Computed values

crystal & space group & case & method & result & lab value \\
\hline
Ge$_{2}$S$_{4}$Se$_{4}$SiSn & C2/m & - & rVV10 & electronic density of states near the Fermi level (within about 0.4 eV) 0.232 states/eV per atom; largest normal-mode wavenumber at the simulation cell's Brillouin-zone center 423.8 cm^-1; energy relative to the composition-weighted average of SnGeS$_{2}$Se$_{2}$ and SiGeS$_{2}$Se$_{2}$ in their P$\bar{3}$m1 forms 8.177 meV per atom & - \\
SrPtO3 & Imma & - & HSE06 & theoretical band gap E$_{g}$ 1.4 eV & - \\
Ba2SiO4 & I4/mmm & - & evGW0@r2SCAN & theoretical band gap E$_{g}$ 4.7 eV & - \\
Mo2C & P-3m1 & on the lattice of Ta2C & r2SCAN & bulk resistivity at room temperature 20 uOhm cm & unstrained Mo2C (hexagonal, P63/mmc): resistivity = 57 μΩ cm \\